BeCd₃S₂Se₂ (space group R3m) was studied in DFT (PBEsol) (remark: doubtful), where its static dielectric constant equals 10.